First-principles data

When SnPb3Te4 (R-3m, rhombohedral) is calculated with r²SCAN, the crystallographic density Dx is 7.581 g/cc, the mean nearest-neighbour (NN) spacing is 3.238 Å, the a is 4.590 Å, the c-axis length is 45.04 Å and the average nearest-neighbor distance at the 6-coordinate Te site is 3.248 Å.